VCu₃ (P4/mmm, No. 123); HSE06; density of states within about 0.4 eV of the Fermi energy: 0.544 states/eV per atom
CsCl-type ScPt; LDA; density of states within about 0.4 eV of the Fermi energy: 0.644 states/eV per atom
BeCu₂GeTe₄ (I4̄2m, No. 121); r²SCAN; density of states within about 0.4 eV of the Fermi energy: 0.185 states/eV per atom
Ru₃RhSn₈ (P422, No. 89); mTASK; density of states within about 0.4 eV of the Fermi energy: 0.480 states/eV per atom
Sn₃Ge₂Se₁₀ (P3̄m1, No. 164); SOGGA; density of states within about 0.4 eV of the Fermi energy: 0.333 states/eV per atom
V₄WAl (P4/mmm, No. 123); WC; density of states within about 0.4 eV of the Fermi energy: 0.983 states/eV per atom
Y₂AgHgGa₄Al₂ (C222, No. 21); r²SCAN+D3(BJ)-ATM; density of states within about 0.4 eV of the Fermi energy: 0.252 states/eV per atom; alloy formation enthalpy from the I4̄m2 parent compounds YAgGa₂Al and YHgGa₂Al: -11.30 meV/atom
CsCl-type RuHf; r²SCAN; density of states within about 0.4 eV of the Fermi energy: 0.222 states/eV per atom; Voigt–Reuss–Hill shear modulus: 109.5 GPa; aggregate Young's modulus Y (VRH): 280.1 GPa; single-crystal elastic constant C11: 415.9 GPa; single-crystal elastic constant C12: 109.1 GPa; single-crystal elastic constant C44: 87.14 GPa
Y₃ScHf₄Ag₄ (Cm, No. 8); r²SCAN; density of states within about 0.4 eV of the Fermi energy: 0.781 states/eV per atom; frequency of the highest optical mode at Γ in the computed cell: 205.9 cm⁻¹; alloy formation enthalpy from the Cmcm parent compounds ScHfAg and YHfAg: 9.279 meV/atom
Ca4Cd4Si3Ge (I4mm); HSE06 (remark: doubtful); density of states within about 0.4 eV of the Fermi energy: 0.144 states/eV per atom
BaAgS₂ (P4/mmm, No. 123); PBEsol; density of states within about 0.4 eV of the Fermi energy: 0.375 states/eV per atom; frequency of the highest optical mode at Γ in the computed cell: 308.5 cm⁻¹
Y₄HfZrN₆ (C2/m, No. 12), (001) biaxial strain, ε∥ = -3.6%, ε⊥ = 0; HSEsol+SOC; density of states within about 0.4 eV of the Fermi energy: 0.147 states/eV per atom; total energy per atom referenced to zero strain: 61.12 meV/atom; average in-plane normal stress (+ tensile, − compressive): -22.43 GPa